Simulation summary

Ag at the Σ5 (210)[001] symmetric tilt grain boundary in fcc Ir, substituting on the most compressed Ir site, one solute atom per 0.83 nm² | DFT (r2SCAN) (remark: this method missed its lab check) | E_seg vs. substitutional solute in bulk Ir (E_seg < 0: segregation favored) -0.17 eV